Simulation summary

Hf2Ta2CN2 in Imm2
functional: PBEsol
lowest q = 0 optical phonon frequency ν_opt (minus sign if imaginary): 120.0 cm-1

InGaSeTe in #156, (0001) biaxial strain, ε = -0.5%
functional: r²SCAN+D3(BJ)
strain energy per atom: 0.410 meV/atom
half-trace of the in-plane stress tensor (compression negative): -0.441 GPa